First-principles data

* methylated amorphous SiO2 (a model of SiOCH), with 2.8 Si-CH3 and 1.4 OH per nm², full inhibitor layer of FC6H4NH2 (bound by FC6H4NH2 → C6H5NF* + H*, opening a bond of the surface), 1.45 nm² cell, 3.4 molecules per nm²: r²SCAN+rVV10 (remark: one patch of a glass that a learned potential made; the slab may have a lower form; this layer may not form) mean d_N-Si at the adsorbate-surface interface 1.72 angstrom, mean Bader (QTAIM) charge of a molecule's largest adsorbed fragment -0.80 e, change in the surface-normal dipole moment per cell compared with the uninhibited surface, positive if its positive end is on the vacuum side -0.82 e Å
* amorphous Si3N4 slab terminated by F (4.3 per nm²) and NH (4.3 per nm²), inhibitor layer of aniline (bound by aniline → C6H6N* + H*, opening a bond of the surface), 1.16 nm² supercell, coverage of 0.9 molecules/nm²: r²SCAN+rVV10 (remark: one patch of a glass that a learned potential made; the slab has a lower form; this layer may not form) mean d_N-Si at the adsorbate-surface interface 1.71 angstrom, mean Bader (QTAIM) charge of a molecule's largest adsorbed fragment -0.77 e, change in the surface-normal dipole moment per cell compared with the uninhibited surface, positive if its positive end is on the vacuum side 0.19 e Å